{"compound": "C", "space_group": "Fd-3m", "system": "O on C's site, neutral, 2 unpaired electrons", "method": "DFT-r2SCAN", "on-site force constant of O (softest direction) [eV/Å²]": 16.2, "on-site force constant of O (intermediate direction) [eV/Å²]": 32.1, "on-site force constant of O (stiffest direction) [eV/Å²]": 39.6}